Compound & Space group & Case & Theory & Remark & Defect formation enthalpy ΔH$_f$ [eV] \\
\hline
Rb3CoH6 & Fm-3m & neutral Rb vacancy (12-fold site), 40-atom cell, from the pure elements & PET-OMat-S (machine-learned potential) & - & 0.87 \\
AlSnS$_2$ & R-3m, No. 166 & neutral aluminum monovacancy, 28-atom cell, from the pure elements & r2SCAN+rVV10 & doubtful: it includes the strain energy of another functional's geometry & 3.52 \\
Al8PAs5Sb2 & Pm & neutral As-on-Al antisite (site 2 of 8), 48-atom cell, from the pure elements & r²SCAN & - & 2.61 \\
MgAu$_2$ZnAl & P3m1, No. 156 & neutral antisite zinc on the magnesium sublattice, 30-atom cell, from the pure elements & WC & doubtful: it includes the strain energy of another functional's geometry & 0.74 \\
La4RhGa3 & Pmm2 & neutral La vacancy (next to 5 Ga and 2 Rh), 32-atom cell, from the pure elements & r²SCAN & - & 2.60 \\
GaAl6As6Sb & R3m & neutral Sb-on-Al antisite (site 4 of 6), 42-atom cell, from the pure elements & PBEsol+D3 & doubtful: it includes the strain energy of another functional's geometry & 2.46 \\
CuZnF$_5$ & C2/c, No. 15 & neutral fluorine monovacancy (site 3 of 3), 28-atom cell, from the pure elements & SevenNet-l3i5+D3(BJ) (machine-learned potential) & not the ground state & 1.33 \\
ZrNiAuAl & P-6m2, No. 187 & neutral gold monovacancy, 32-atom cell, from the pure elements & PET-OMAD-S (machine-learned potential) & - & 2.03 \\
PbN2S2 & P212121, No. 19 & neutral S on the Pb site, 40-atom supercell, referenced to the pure elements & r²SCAN & doubtful: it includes the strain energy of another functional's geometry & 2.66 \\
SrCu$_3$ & C2/m, No. 12 & neutral nitrogen interstitial, 36-atom cell, Sr-rich & GGA-PBEsol & - & -0.36 \\
LaBiO3 & P21/c & neutral O interstitial, 40-atom cell, from the pure elements & LDA & doubtful: it includes the strain energy of another functional's geometry & -0.03 \\
CaLa$_2$SnN & P4/mmm, No. 123 & neutral tin monovacancy, 30-atom cell, from the pure elements & PET-MAD-S 1.6 (machine-learned potential) & - & 3.87 \\
MnPd$_5$Bi & P4/mmm, No. 123 & neutral manganese monovacancy, 28-atom cell, from the pure elements & GGA-PBEsol & - & 2.29 \\
HfFe$_2$Al & P4/mmm, No. 123 & neutral antisite hafnium on the aluminum sublattice, 32-atom cell, from the pure elements & r²SCAN & - & -0.22 \\
BaSc$_2$Pt$_2$ & I4/mmm, No. 139 & neutral antisite scandium on the platinum sublattice, 25-atom cell, from the pure elements & SG4 & doubtful: it includes the strain energy of another functional's geometry & 3.36 \\
Mg$_2$Nb$_2$O$_7$ & P-1, No. 2 & neutral interstitial niobium, 44-atom cell, from the pure elements & MACE-MPA-0 (machine-learned potential) & - & 1.96 \\
LaAgGeTe3 & P21/m & neutral Te-on-Ge antisite, 24-atom cell, from the pure elements & GGA-PBEsol & - & 1.34 \\
Sr$_2$Cu$_2$SSeF$_2$ & P4mm, No. 99 & neutral antisite copper on the selenium sublattice, 32-atom cell, from the pure elements & GGA-PBEsol & doubtful & 3.83 \\
Hf$_2$CN & R3m, No. 160 & neutral carbon monovacancy, 28-atom cell, from the pure elements & vdW-DF3-opt1 & doubtful: it includes the strain energy of another functional's geometry & 2.22 \\
ScPt$_3$Ga$_3$ & R-3, No. 148 & neutral scandium monovacancy, 28-atom cell, from the pure elements & PET-OMat-S (machine-learned potential) & - & 3.04 \\
RhCu$_2$In & I-4m2, No. 119 & neutral antisite indium on the rhodium sublattice, 32-atom cell, from the pure elements & GGA-PBEsol & - & 1.43 \\
SrHfP2 & R3m & neutral Sr vacancy, 28-atom cell, from the pure elements & r²SCAN & - & 3.75 \\
Sr$_3$La$_4$O$_9$ & R3, No. 146 & neutral oxygen monovacancy (site 3 of 3), 32-atom cell, from the pure elements & MACE-MPA-0 (machine-learned potential) & - & 5.34 \\
SrTi$_2$Nb$_2$O$_6$ & P4/mmm, No. 123 & neutral titanium monovacancy, 44-atom cell, from the pure elements & PET-OMat-S (machine-learned potential) & - & 3.99 \\